crystal  symmetry  theory  remark  result
CsO10Pb2Ta3  Amm2, #38  r²SCAN  or more  electron mass in the heaviest direction 50 mₑ; hole mass in the heaviest direction 50 mₑ
NbRbS2  R3m, #160  r²SCAN+rVV10  or more  electron mass in the heaviest direction 50 mₑ